First-principles data

Ca2PtGa3 [Cm] by r²SCAN -> density 6.52 g/cm3, decomposition energy ΔE<sub>d</sub> (compound minus competing phases) 2 meV atom⁻¹, cohesion energy 3.85 eV atom⁻¹, density of states at the Fermi level 0.31 per eV per atom
intermetallic Sc<sub>2</sub>Rh<sub>3</sub>Bi<sub>2</sub>(0 0 1) surface [I4/mmm] by r²SCAN (remark: on (001), O nearest to Bi, H to Rh) -> H<sub>2</sub>O dissociation barrier starting from the gas-phase molecule at the r2SCAN level 2.00 eV, r2SCAN activation energy for dissociation of adsorbed H<sub>2</sub>O 2.11 eV, E<sub>TS</sub> for H<sub>2</sub>O dissociation in r2SCAN 2.00 eV, H<sub>2</sub>O dissociated-state energy with the fragments next to each other (r2SCAN meta-GGA) 1.84 eV
Al1 S3 Si1 [R-3], scheme: MBD-FI, parts: layers by HSE06+MBD-FI -> HSE06+MBD-FI exfoliation energy 13.6 meV/Å^2
Ag16 Hg6 Na1 O32 Si8 Tc1 [C2] by r²SCAN -> density 6.92 g/cm3, decomposition energy ΔE<sub>d</sub> (compound minus competing phases) 134 meV atom⁻¹, cohesion energy 4.17 eV atom⁻¹
intermetallic MnFe<sub>3</sub>Al<sub>4</sub>(0 0 1) surface [P4/mmm] by r²SCAN -> specific surface energy 2.3 J m-2
nickel platinum boride (Ni<sub>3</sub>Pt<sub>7</sub>B) [P3m1] by r²SCAN (remark: the magnetic order is undecided) -> maximum local magnetic moment 1.15 Bohr magnetons, spontaneous magnetization 0.09 T, magnitude of the spin polarisation of the Fermi-level density of states 4 %, energy change from FM to the most stable non-FM ordering -18 meV per magnetic atom
barium silver scandium telluride (BaAgScTe<sub>3</sub>) [Cmcm] by HSE -> calculated bandgap 1.1 eV
Mg2SnSiP4 [P1] by r2SCAN+rVV10 -> shear modulus 32 GPa, Young's modulus E 84 GPa
hafnium nickel hydride (HfNiH<sub>3</sub>) [R-3c] by r²SCAN -> net magnetization 0.0 μB/atom
Cs2 Mg2 Se1 Si1(0 0 1) surface [Pmma] by r2SCAN+rVV10 -> ionization energy (IE) calculated with a semilocal XC functional 1.29 eV, semilocal electron affinity χ = E<sub>vac</sub> − E<sub>C</sub> 0.57 eV
Cd10 Gd1 Na1 O8 S4 [P1] by HSE -> calculated bandgap 1.5 eV
thallium phosphide (TlP) [P-3m1] by r2SCAN+rVV10 -> ΔH<sub>f</sub> 0.1 eV atom⁻¹
Ru1 S1 Sb1 [P1], spin polarisation off by r2SCAN+rVV10 -> V/N 19 A^3/atom
gallium aluminum antimonide (GaAl<sub>5</sub>Sb<sub>6</sub>) [P31m] by r2SCAN+rVV10 -> shear modulus 32 GPa, Young's modulus E 81 GPa
Al1 Ca1 Mg1 N4 P1 [I-4] by HSE -> calculated bandgap 5.2 eV
Ge1 O14 Ta2 Zr4 [C2/c] by r²SCAN -> net magnetization 0.0 μB/atom
W6MoReSi16 [Pmma] by r²SCAN -> V/N 13 A^3/atom
Sn3GeSe4 [Pmc21] by r2SCAN+rVV10 -> density 5.85 g/cm3, decomposition energy ΔE<sub>d</sub> (compound minus competing phases) 11 meV atom⁻¹, cohesion energy 3.54 eV atom⁻¹
LaAuSe [P63/mmc] by r2SCAN+rVV10 -> density 9.36 g/cm3, decomposition energy ΔE<sub>d</sub> (compound minus competing phases) 162 meV atom⁻¹, cohesion energy 5.03 eV atom⁻¹, density of states at the Fermi level 0.14 per eV per atom
intermetallic ZrVCu<sub>4</sub> [F-43m] by r²SCAN -> calculated bandgap 0.0 eV
francium lanthanum fluoride (FrLaF<sub>4</sub>) [Pnma] by r²SCAN -> shear modulus 23 GPa, Young's modulus E 60 GPa
hafnium vanadium oxide (HfVO<sub>3</sub>) [R-3] by r2SCAN+U -> shear modulus 72 GPa, Young's modulus E 190 GPa
Pt4Br5F11 [P1] by r2SCAN+rVV10 -> density 6.67 g/cm3, decomposition energy ΔE<sub>d</sub> (compound minus competing phases) 19 meV atom⁻¹, cohesion energy 3.17 eV atom⁻¹
Fe3Pt4Al [P4/mmm] by r²SCAN -> density 14.41 g/cm3, decomposition energy ΔE<sub>d</sub> (compound minus competing phases) 16 meV atom⁻¹, cohesion energy 5.56 eV atom⁻¹, density of states at the Fermi level 0.45 per eV per atom
sodium dysprosium oxide (NaDyO<sub>2</sub>) [R-3m] by r²SCAN -> V/N 14 A^3/atom
K8Sc9Zr18O18N18 [Cm], (001) surface by the study of adsorption in HSE06+D4 (starting from r2SCAN's structures) -> ΔE<sub>ads</sub>(CO) at the HSE06-D4 level -0.40 eV
tetragonal LiYO<sub>2</sub> by r²SCAN -> net magnetization 0.0 μB/atom
PbWTe3 [P-1] by r2SCAN+rVV10 -> density 8.71 g/cm3, cohesion energy 4.03 eV atom⁻¹, density of states at the Fermi level 0.111 per eV per atom
As2 Ca15 Mg6 S12 Sb4(0 1 0) surface [C2/m] by r2SCAN+rVV10 -> specific surface energy 0.9 J m-2
Bi2 C2 Ge2 Na2 O13 Rb2 [C2] by r²SCAN -> density 4.95 g/cm3, decomposition energy ΔE<sub>d</sub> (compound minus competing phases) 28 meV atom⁻¹, cohesion energy 4.67 eV atom⁻¹
Al3 Ba2 Cs1 La4 O22 Ta2 Ti2 [P4/mmm] by r²SCAN -> net magnetization 0.0 μB/atom
ordered Cs<sub>0.75</sub>Na<sub>0.25</sub>MgTeCl [P-43m] by HSE -> calculated bandgap 3.9 eV